[RPBE] single Mo adatom on W(110) with Ru in a quarter of its top layer (remark: not checked against measurements; the added element's arrangement is assumed): minimum activation energy for surface diffusion by hopping = 0.958 eV
[RPBE] lone Ru adatom on Cu(100) with Ru substituting for one in four surface-layer atoms (remark: not checked against measurements; the program warned about an electronic state; the slab's magnetism may be an artefact; the added element's arrangement is assumed): minimum activation energy for surface diffusion by hopping = 1.013 eV
[RPBE] single Ru adatom on Ta(110) with Ga in a quarter of its top layer (remark: not checked against measurements; the added element's arrangement is assumed): minimum activation energy for surface diffusion by hopping = 1.117 eV, exchange diffusion barrier with a surface atom = 0.805 eV
[r2SCAN+rVV10] individual molybdenum adatom on the surface of monolayer 1T-HfS2 (remark: this method missed its lab check on barriers; assumes that the spin changes freely along the path): minimum activation energy for surface diffusion by hopping = 1.396 eV